First-principles data

Experimentally, Si0.5Ge0.5 (alloy, amorphous) has an optical gap of 1.43 eV (film, hydrogenated a-Si,Ge:H, about 50 at.% Ge, magnetron sputtered, Tauc plot). At the HSE level, 2H-GeSi shows a calculated band gap E_g of 0.97 eV.

According to r2SCAN+rVV10, LuOI (space group Pnma) has a net magnetic moment μ of 0.00 μB/atom.